First-principles data

Calculations on In3B2As2Sb3 (Cm) with PET-OMAD-S (machine-learned potential) (remark: without LO-TO splitting) yield a highest zone-center phonon of 557 cm⁻¹.